First-principles data

We ran BEEF-vdW on rev-vdW-DF2 geometries on an ordered monolayer of the alkyne C14H26 (R-C≡CH → RCC* + ½ H2, R = dodecyl) on (110) face of bare tantalum (remark: not checked against measurements; a small difference, which magnifies errors) and found that its reaction energy per added molecule (on going from 3.72 to 4.35 per nm², negative if favourable) is -4.7 eV and its reaction energy per added molecule (on going from 4.35 to 5.21 per nm², negative if favourable) is -3.1 eV. When a Zn atom (bonded to 5 O at 2.00 to 2.13 Å) in amorphous oxide of Ga and Zn in the atomic ratio 1:1 (pristine, quenched model 5) is calculated with r²SCAN (remark: such values missed their lab check; a learned potential made the glass), the quadrupole coupling C_Q of ⁶⁷Zn is 24.9 MHz and the field-gradient asymmetry η is 0.46. We ran r²SCAN on the P-Sn pair (P(Si)–Sn(Si)) in alpha-quartz SiO2 (lowest-energy configuration for each charge state) (remark: not checked against measurements) and found that its transition level above valence band (+1/0) is 3.90 eV, its pressure coefficient of the transition level's height above the valence band (+1/0) is 86 meV/GPa and its pressure coefficient of the transition level's depth below the conduction band (+1/0) is 8 meV/GPa. We ran TASK on near-interfacial V_O in an amorphous ZrO2/SiO2 bilayer, both layers amorphous (distance to interface 2 = 5.7 Å, in a-ZrO2, Zr coordination number 3) (remark: one site in one model; the glass itself may hold the carrier; the same calculation in HSE06 missed its lab check) and found that its transition level above valence band of amorphous ZrO2 (0/-1) is 4.18 eV and its transition level above valence band of amorphous ZrO2 (-1/-2) is 4.20 eV.